First-principles data

r2SCAN meta-GGA run on SrGaSn (P-6m2, #187) finished: calculated density = 5.32 g/cm³, E_compound − E_competing phases = 17 meV/atom, atomisation energy per atom = 3.25 eV atom⁻¹, D(EF) = 0.27 per eV per atom